First-principles data

According to r²SCAN+rVV10, the reaction MoF6 → MoF5* + F* (dissociative adsorption) on Ru(0001) surface, no adsorbates or surface termination groups (in-plane supercell area 1.01 nm²) has a transition-state interatomic distance of the Mo–F bond broken in the reaction of 2.20 Å and a lower bound on the imaginary vibrational wavenumber of the transition state of 57 1/cm. According to r²SCAN+rVV10, the reaction MoF6 → MoF5* + F* (dissociative adsorption) on bare Co(0001) (0.84 nm² cell) (remark: the saddle covers only a later part of the step) has a transition-state interatomic distance of the Mo–F bond broken in the reaction of 2.94 Å and a lower bound on the imaginary vibrational wavenumber of the transition state of 69 1/cm. At the r²SCAN+rVV10 level, the reaction Mo(CO)6 → Mo(CO)5* + CO on fluorine-terminated TiN(111) with fluorine on every site that the next nitrogen layer would occupy (in-plane cell area 0.93 nm²) (remark: the saddle may be that of another motion) shows a Mo–F separation at the saddle point for the bond that forms of 3.20 Å, a Mo–C separation at the saddle point for the bond that breaks of 3.50 Å, a lower bound on the magnitude of the imaginary vibrational frequency at the transition state of 59 1/cm and a zero-point energy of the transition state less that of the separated reactants of -0.04 eV.